{"compound": "TaIrPtZn", "space_group": "I-4m2, no. 119", "method": "r²SCAN", "density of states within about 0.2 eV of the Fermi level [states/eV per atom]": 0.179, "mean Fermi velocity [10⁵ m/s]": 3.694}
{"compound": "NbTiSi4", "space_group": "C2/m, no. 12", "method": "GGA-PBEsol", "volume [Å³ per atom]": 14.2}
{"compound": "Ba3Ti2Se6", "space_group": "I4/mmm, no. 139", "method": "r²SCAN", "remark": "doubtful", "volume [Å³ per atom]": 29.5}
{"compound": "Rb2MnI4", "space_group": "I4/mmm", "system": "-0.75% biaxial strain in the (001) plane", "method": "optB86b-vdW+U", "magnetic moment [μB per atom]": 0.00}
{"compound": "ZnSm2Y", "space_group": "P4mm, no. 99", "method": "PET-OMat-S (machine-learned potential)", "remark": "without LO-TO splitting", "highest zone-center phonon [cm⁻¹]": 129}
{"compound": "Zn4TaNbN6", "space_group": "Cm, no. 8", "method": "AM05", "volume [Å³ per atom]": 12.5}
{"compound": "CsAgH2I4", "space_group": "I422", "method": "r²SCAN", "remark": "doubtful", "hole mass (harmonic mean over directions) [m_e]": 0.627}
{"compound": "SrCaMgPSb", "space_group": "Cmc21", "method": "GGA-PBEsol", "lowest optical phonon at the zone centre (negative if imaginary) [cm⁻¹]": 53.26}
{"compound": "YInGe2O7", "space_group": "C2, no. 5", "method": "MS1", "electron effective mass [electron masses]": 0.35}
{"compound": "RuCu4", "space_group": "I4/mmm", "method": "r²SCAN", "lattice constant a [Å]": 2.541, "lattice constant c [Å]": 18.51, "density [g/cm³]": 9.871, "mean distance to the nearest neighbour [Å]": 2.531}
{"compound": "wurtzite CdSe", "space_group": "P63mc", "system": "-2.25% uniaxial strain along [11-20], other dimensions held", "method": "HSE06", "theoretical band gap [eV]": 1.55, "measured": "unstrained CdSe (α, P63mc): band gap 1.74 eV (298 K)"}
{"compound": "ReGaSi", "space_group": "P4/nmm", "method": "r²SCAN", "volume [Å³ per atom]": 13.6}
{"compound": "chalcopyrite copper gallium selenide", "system": "+0.75% biaxial strain in the (110) plane", "method": "PET-OMat-S+D3(BJ) (machine-learned potential)", "remark": "without LO-TO splitting", "highest zone-center phonon [cm⁻¹]": 242, "measured": "unstrained CuGaSe2 (chalcopyrite, I-42d): highest zone-centre phonon 273 cm⁻¹ (single crystal, E mode, Raman)"}
{"compound": "Sn4S2SeTe", "space_group": "P4mm, no. 99", "method": "HSE06", "theoretical band gap [eV]": 0.18}
{"compound": "CaMg2Ag2", "space_group": "I4/mmm", "system": "+2% biaxial strain in the (100) plane", "method": "SCAN", "density of states within about 0.2 eV of the Fermi level [states/eV per atom]": 0.461}
{"compound": "SrPtO3", "space_group": "Imma, no. 74", "system": "+2% biaxial strain in the (100) plane", "method": "r²SCAN", "lowest optical phonon at the zone centre (negative if imaginary) [cm⁻¹]": 103.7}
{"compound": "Rb2PdTe2", "space_group": "Immm, no. 71", "method": "r²SCAN", "density [g/cm³]": 4.965, "mean distance to the nearest neighbour [Å]": 3.075, "lattice constant a [Å]": 4.052, "lattice constant b [Å]": 8.171, "lattice constant c [Å]": 10.76, "mean distance from the Te site to its 2 nearest neighbours [Å]": 2.671}
{"compound": "MgH4O2Br2", "space_group": "C2/m, no. 12", "system": "on the lattice of MgH4O2I2", "method": "r²SCAN", "mean distance to the nearest neighbour [Å]": 1.476, "mean distance from the Br site to its 2 nearest neighbours [Å]": 2.711}
{"compound": "AsNO", "space_group": "P32", "method": "GGA-PBEsol", "volume [Å³ per atom]": 13.3}
{"compound": "gold difluoride", "space_group": "Cmce, no. 64", "system": "+2% uniaxial strain along [001]", "method": "BEEF-vdW", "remark": "doubtful: it relaxed to a cell whose proportions differ from the given one's by over 8%", "density of states within about 0.2 eV of the Fermi level [states/eV per atom]": 0.507, "energy relative to the unstrained cell [meV/atom]": 0.271, "uniaxial stress, positive in tension [GPa]": 0.332}
{"compound": "Ta4VCN4", "space_group": "P3m1, no. 156", "method": "rSCAN", "density of states within about 0.2 eV of the Fermi level [states/eV per atom]": 0.321}
{"compound": "BePb3S4", "space_group": "I-42m, no. 121", "method": "GGA-PBEsol", "formation energy [eV per atom]": -0.41}
{"compound": "V3W5", "space_group": "P4/mmm", "method": "r²SCAN", "density of states within about 0.2 eV of the Fermi level [states/eV per atom]": 0.515}
{"compound": "EuTi2Ir2", "space_group": "I4/mmm", "system": "on the lattice of CaTi2Ir2", "method": "PBEsol+U", "magnetic moment [μB per atom]": 1.47}
{"compound": "Rh2PtAl3", "space_group": "P4/mmm, no. 123", "system": "on the lattice of Rh2CuAl3", "method": "vdW-DF3-opt1", "density of states within about 0.2 eV of the Fermi level [states/eV per atom]": 0.450}
{"compound": "BaMgAg", "space_group": "P4/nmm, no. 129", "method": "PET-MAD-S 1.6 (machine-learned potential)", "volume [Å³ per atom]": 31.3}
{"compound": "cadmium gallate", "space_group": "Imma, no. 74", "method": "GGA-PBEsol", "remark": "doubtful", "static dielectric constant": 14.1}
{"compound": "Si7C", "space_group": "Pmm2", "system": "-1.2% uniaxial strain along [010]", "method": "r²SCAN", "lattice constant a [Å]": 3.636, "lattice constant b [Å]": 7.264, "lattice constant c [Å]": 5.193, "density [g/cm³]": 2.525, "mean distance to the nearest neighbour [Å]": 2.130, "shortest distance from Si to its first shell of neighbours [Å]": 1.929}
{"compound": "Ca2SbPtN2", "space_group": "Pmmm, no. 47", "method": "r²SCAN", "volume [Å³ per atom]": 18.3}
{"compound": "InGa2AsSb2", "space_group": "P3m1", "system": "-4.5% biaxial strain in the (10-10) plane, other dimensions held", "method": "HSE06", "energy relative to the unstrained cell [meV/atom]": 52.14, "mean in-plane stress, positive in tension [GPa]": -7.105}
{"compound": "InAl5GaP4Sb3", "space_group": "Cm, no. 8", "method": "r²SCAN", "volume [Å³ per atom]": 24.6}
{"compound": "fergusonite lutetium tantalate", "space_group": "C2/c, no. 15", "method": "WC", "theoretical smallest direct gap [eV]": 4.180}